Simulation summary

Q: What does revTPSS give for Pb2Si7C (R3m, #160) (remark: doubtful: it includes the strain energy of another functional's geometry)?
A: The formation energy is 0.42 eV/atom.

Q: What does r²SCAN+rVV10 give for Pd5Hf (Cmmm, #65)?
A: The formation energy is -0.65 eV/atom.

Task: estimate the rVV10 result for V4Se7S (P3m1) (spins ferromagnetic).
Answer: formation energy -0.68 eV/atom

Task: estimate the BEEF-vdW result for C12H10Se2 (P21/c) (remark: doubtful: it includes the strain energy of another functional's geometry).
Answer: formation energy 0.15 eV/atom

Q: What does WC give for Rh2SrSiGe (Cm, #8) (remark: doubtful: it includes the strain energy of another functional's geometry)?
A: The formation energy is -0.88 eV/atom.

Q: What does DFT (PBEsol) give for NbPtCo2 (Amm2)?
A: The formation energy is -0.37 eV/atom.

Task: estimate the rev-vdW-DF2 result for ordered Mg0.5Cd0.5PbO2 (Pmm2, #25).
Answer: formation energy -1.41 eV/atom

Q: What does SCAN give for Cs3ReH6 (Fm-3m) (remark: doubtful: it includes the strain energy of another functional's geometry)?
A: The formation energy is -0.10 eV/atom.

Task: estimate the WC result for AgAu (Pm-3m, #221) (remark: doubtful: it includes the strain energy of another functional's geometry).
Answer: formation energy -0.02 eV/atom
Experimentally, Ag0.5Au0.5 (alloy, Fm-3m) has a formation enthalpy of -0.95 kcal/mol, or -0.0412 eV/atom (solid solution).

Q: What does SevenNet-l3i5 (machine-learned potential) give for Cr2MoNbN2 (P4mm, #99)?
A: The formation energy is -0.48 eV/atom.

Task: estimate the MACE-MPA-0 (machine-learned potential) result for Mg3ZnSe3Te (Pmm2).
Answer: formation energy -1.04 eV/atom

Task: estimate the OFR2 result for HgPbTe2 (C2/m, #12) (C2/m ordering) (remark: doubtful: it includes the strain energy of another functional's geometry).
Answer: formation energy -0.23 eV/atom